First-principles data

PBEsol predicts that Sc2Zn5Cd (Amm2) has a volume per atom of 16.7 A^3/atom.

MS-B86bl gives Pb$_{3}$HgS$_{4}$ (P4/mmm, #123) a volume per atom of 25.7 A^3/atom.

r2SCAN0 predicts that CuAgGa2Se4 (P1) has a theoretical band gap E$_{g}$ of 0.89 eV.

r2SCAN gives MgCo2BiO6 (R3) (-1% biaxial strain in the (0001) plane) a volume per atom of 10.0 A^3/atom.

r2SCAN gives ScSnH$_{5}$ (Immm, #71) a volume per atom of 13.0 A^3/atom.

PET-OMAD-S (machine-learned potential) predicts that Ti$_{2}$PdRh$_{5}$ (I4/mmm, #139) has a volume per atom of 13.8 A^3/atom.

TASK gives KPH (P1, #1) ([100] axis strained uniaxially by +3%) a theoretical band gap E$_{g}$ of 3.84 eV.

r2SCAN predicts that V$_{2}$CrRuN$_{4}$ (P3m1, #156) ([1-100] axis strained uniaxially by -1.2%) has a volume per atom of 8.7 A^3/atom.

r2SCAN+SOC gives La$_{3}$Cu$_{2}$Cd$_{4}$ (C2/m, #12) (remark: doubtful: it includes the strain energy of another functional's geometry) an enthalpy of formation of -0.29 eV atom⁻¹.

PBEsol gives WAs (Pnma, #62) a volume per atom of 16.0 A^3/atom.

PET-OMAD-S (machine-learned potential) predicts that YInC3N6 (Cm) has a VRH shear modulus G of 36.78 GPa, a VRH Young's modulus of 98.05 GPa, a polycrystalline Poisson's ratio ν (Hill average) of 0.333, a polycrystalline longitudinal sound velocity of 6.011 km s⁻¹, a transverse wave speed c$_{T}$ in a polycrystalline solid of 3.007 km s⁻¹ and a Debye characteristic temperature from elastic data of 438.4 K.

r2SCAN predicts that Ag2Al (Pmmn) has a density of electronic states g(E) within roughly 0.2 eV on either side of the Fermi level of 0.294 states/eV per atom.

rMS-RPBEl predicts that CuAgAl$_{2}$S$_{3}$Te (Cm, #8) has a conduction-band effective mass of 0.23 mₑ.

PET-OMat-S (machine-learned potential) predicts that Pt$_{4}$CuZn$_{3}$ (I4/mmm, #139) has a lowest ω$_{opt}$(Γ) (< 0 if imaginary) of 73.58 cm^-1.

r2SCAN+D3(BJ)-ATM+SOC gives W3Mo4 (I4/mmm) a theoretical band gap E$_{g}$ of 0.00 eV.

MS0 gives NiAg$_{2}$CuO$_{4}$ (P2/m, #10) a density of electronic states g(E) within roughly 0.2 eV on either side of the Fermi level of 0.253 states/eV per atom, a spin polarization near the Fermi level of 6.53 % and a largest on-site spin moment of 0.947 μ_B.